Calculations on the (301) K2CdSnO4 surface (#82) with DFT (r2SCAN) (remark: perhaps lowered by a distortion) yield a surface energy per unit area of 0.71 J m-2.
Calculations on Bi2OTeS (#129) with r²SCAN+D4 yield a net magnetization of 0.00 μ_B/atom.
Calculations on Sr2MgTeO6 (#148) with DFT (r2SCAN) yield an E_f of -2.55 eV atom⁻¹.
With DFT (r2SCAN), we obtain for the (10-13) surface of Zn2Mo3O8 (P63mc) (remark: may be polar) a surface energy per unit area of 1.34 J m-2.
With r²SCAN+rVV10, we obtain for In2CrMo5S6 (Pm) an E_f of -0.57 eV atom⁻¹.
Calculations on La2Th (#166) (nonmagnetic calculation) with r²SCAN+rVV10 yield a volume per atom of 34.6 A^3/atom.
Calculations on the (0001) TiTaN3 surface (#148) with DFT (r2SCAN) yield a surface energy per unit area of 0.94 J m-2.
Calculations on AlVO4 (#2) with r²SCAN+U yield a D_calc of 3.33 g/cm3 and a signed distance to the hull of all other phases (positive above) of -34 meV/atom.
Calculations on ZnSnF6 (#148) with DFT (r2SCAN) yield an incompressibility of 26 GPa.
Calculations on MnGeO4 (#109) with r²SCAN+rVV10 yield a volume per atom of 9.2 A^3/atom.
With r²SCAN+rVV10, we obtain for the (10-12) LuScSb2 surface (#164) a surface energy per unit area of 1.15 J m-2.
Calculations on Zr26Ni27Sn26Sb (F-43m) with DFT (r2SCAN) yield a calculated band gap of 0.08 eV.